HISS run on Ca2MnI6 (R-3, #148), two-dimensional structure, 1 layer finished: computed band gap = 4.87 eV
DFT (PBEsol) run on BaCa2Au2 (I4/mmm, #139), Cu_Au, 1 in 10 finished: density of states within about 0.4 eV of the Fermi level = 0.757 states/eV per atom
N12 run on Ti2HgCl4 (P-1), Se substituting for Cl (site 2 of 2), 1 in 16 (remark: doubtful: it includes the strain energy of another functional's geometry) finished: substitution energy = 1.13 eV
mTASK run on Mo2SSe2Te (Cm, #8), two-dimensional structure, 1 layer (remark: doubtful) finished: ionization potential = 4.77 eV
optB86b-vdW run on NiCo2Te4 (I41/amd), neutral Ni vacancy, 28-atom cell, from the pure elements (remark: doubtful: it includes the strain energy of another functional's geometry) finished: formation energy = 0.44 eV
DFT (PBEsol) run on TaRu3Ge2(1 0 1) surface (P4/mmm, #123), 11.4 Å film finished: density of states within about 0.2 eV of the Fermi level = 0.547 states/eV per atom
optB86b-vdW run on Ba2BiNbO6 (I4/m, #87), neutral Nb_Bi, 40-atom cell, from the pure elements (remark: doubtful: it includes the strain energy of another functional's geometry) finished: formation energy = -2.44 eV
DFT (r2SCAN) run on Ga3AlAs4 (P3m1), Si substituting for As (site 1 of 4), 1 in 16 finished: lattice constant a = 3.990 Å, lattice constant c = 13.20 Å, mean distance from the doped site to its 4 nearest neighbours = 2.396 Å, change in volume per atom = -0.266 %
MS-PBEl run on Pt2NiGe4 (R-3m, #166) finished: density of states within about 0.4 eV of the Fermi level = 0.362 states/eV per atom
HSEsol+SOC run on stannite Cu2HgGeTe4 (I-42m), (100) surface, 6.1 Å film finished: ionization potential = 5.36 eV
DFT (r2SCAN) run on TaNi3 (Fmmm) finished: lattice constant a = 5.090 Å, lattice constant b = 5.092 Å, lattice constant c = 7.429 Å, density = 12.32 g/cm³, mean distance to the nearest neighbour = 2.545 Å, mean distance from Ta to its 12 nearest neighbours = 2.573 Å
DFT (r2SCAN) run on SrCu2O2 (I4_1/amd, #141), Ir_Sr, 25% Ir finished: lattice constant a = 5.916 Å, lattice constant c = 8.654 Å, mean distance from the doped site to its 6 nearest neighbours = 2.878 Å, change in volume per atom = 3.584 %
DFT (r2SCAN) run on SrMg3La2(1 0 1) surface (P4/mmm, #123), 15.1 Å film finished: surface energy = 0.83 J/m²
optPBE-vdW run on Ca3CoRhO6 (R-3c, #167) finished: largest spin moment on one atom = 2.687 μB [measured: ordered moment 3.7 μB (for Co, along c, ordered trigonal prismatic Co site, neutron diffraction)]
DFT (r2SCAN) run on Mn2Fe2Co (I4/mmm), neutral Co-on-Fe antisite, 25-atom cell finished: mean outward shift of the defect site's first shell of neighbours = 0.005 Å, largest shift of a host atom = 0.116 Å
DFT (PBEsol) run on CaZn (R-3m), Li substituting for Zn, 1 in 14 finished: substitution energy = 0.76 eV
PBEsol+DMFT run on HfNbSe2Te2 (Cm, #8) finished: largest lasting moment of a d shell in the paramagnet = 0.271 μB, largest instantaneous moment of a d shell = 1.753 μB, mass enhancement of the quasiparticles = 1.143
BEEF-vdW run on ZrS3 (P2_1/m, #11), vanadium at the Zr position, 1 in 8 finished: net spin moment of the cell = 0.999 μB, largest spin moment on one atom = 1.088 μB
DD-RSH-CAM run on Ga3N2P (Cm) finished: computed widest gap near the Fermi level = 1.165 eV, computed gap between filled and empty levels = 1.165 eV
DFT (r2SCAN) run on KRb5Au2Br4 (C2/m, #12) finished: volume = 40.9 Å³ per atom
hybrid DFT (HSE06) run on ScPtZn (P-62m, #189) finished: elastic constant C33 = 125.8 GPa, elastic constant C44 = 30.91 GPa, Poisson's ratio (Hill average) = 0.410, longitudinal speed of sound in a polycrystal = 3.991 km/s, transverse speed of sound in a polycrystal = 1.558 km/s, elastic Debye temperature = 202.5 K
SCAN+rVV10 run on Hf8C4N (R-3m), Bi substituting for Hf (3-fold site), 1 in 16 finished: density of states within about 0.4 eV of the Fermi level = 0.394 states/eV per atom
hybrid DFT (HSE06) run on GdB2, (11-20) film, about 8 Å thick, with Y for the outermost Gd finished: computed band gap = 0.00 eV
hybrid DFT (HSE06) run on Ti3VMn4 (P4/mmm), neutral V-on-Ti antisite (site 1 of 2), 32-atom cell, from the pure elements (remark: doubtful: it includes the strain energy of another functional's geometry) finished: formation energy = -0.48 eV